- Mo3BN5 (Pbam): DFT (r2SCAN) mean atomic volume 9.8 A^3/atom
- CoPd₂Se₂ (Ibam): DFT-PBEsol formation energy per atom -0.33 eV/atom
- Ba₃Bi₂Se₆ (C2/m), no spin: DFT (r2SCAN) crystallographic density Dx 5.71 g/cm^3, atomization energy per atom 3.77 eV/atom
- Ga₂Ge₃N₄ (P2₁): DFT (r2SCAN) total magnetic moment per atom 0.00 Bohr magnetons per atom
- CuGa₂Si₂ (Cmcm): DFT (r2SCAN) formation energy per atom -0.01 eV/atom
- Bi₂CdInRb (P2/m): r²SCAN+rVV10 total magnetic moment per atom 0.00 Bohr magnetons per atom
- PtTi₂W₃(110) (P4/mmm): DFT (r2SCAN) surface energy 2.74 J/m²
- Fe9BeAl17 (P4/mmm): r²SCAN+DMFT at 600 K with a fixed double counting, paramagnetic band gap of the paramagnetic state from DMFT 0.0 eV, DMFT mass renormalization 1.10, γ_DMFT per f.u. 11.0 mJ/(mol K²), largest instantaneous local magnetic moment along one axis from DMFT 1.56 μB, DMFT persistent local moment 0.10 μB
- AlPO4 (P-4m2): DFT (r2SCAN) compression modulus 127 GPa; vs measured: AlPO4 (berlinite, P3121): bulk modulus = 29.3 GPa (298 K, adiabatic, constant electric field)
- GeNiTi (P3m1): DFT (r2SCAN) total magnetic moment per atom 0.00 Bohr magnetons per atom
- Mn₃O₈Zn₅ (Pm): r²SCAN+U total magnetic moment per atom 0.00 Bohr magnetons per atom
- CoSnY (Pnma): DFT (r2SCAN) formation energy per atom -0.50 eV/atom
- BaCuFeO₅Y (P4mm): DFT (r2SCAN) crystallographic density Dx 6.14 g/cm^3, formation energy ΔEcp relative to the most competing phases -7 meV atom⁻¹, atomization energy per atom 5.65 eV/atom
- BCr₅ (I4/mmm): DFT (r2SCAN) formation energy per atom 0.14 eV/atom
- Ta3O (R-3c), (11-20) surface: DFT (r2SCAN) work function Φ 4.34 eV
- BFeRu₂ (P6̄m2): DFT (r2SCAN) mean atomic volume 11.7 A^3/atom
- AsBePSn(311̄) (Cc): DFT (r2SCAN) surface energy 0.93 J/m²
- Nb₂O₃ (C2/c), element: Li: DFT (r2SCAN) mean lithium binding energy at interstitial sites 0.53 eV, V_avg for Li intercalation 0.53 V, relative volume change on filling with lithium 4.0 %, number of Li atoms inserted per formula unit 1, decomposition energy after filling with lithium (negative if stable) 363 meV atom⁻¹
- GaInS₃(101̄0) (P6₁): r²SCAN+rVV10 surface energy 0.58 J/m²
- B₂H₇Li (C2): DFT (r2SCAN) total magnetic moment per atom 0.00 Bohr magnetons per atom
- CoFe₇Rh₆(32̄1̄2) (R3̄): DFT (r2SCAN) surface energy 2.22 J/m²
- Al₃Se₆Y (C2/c): r²SCAN+rVV10 mean atomic volume 25.1 A^3/atom
- Sc₂SiTe₅ (C2/m): r²SCAN+rVV10 formation energy per atom -0.93 eV/atom
- Br₆GaHo (P1̄): r²SCAN+rVV10 formation energy per atom -1.51 eV/atom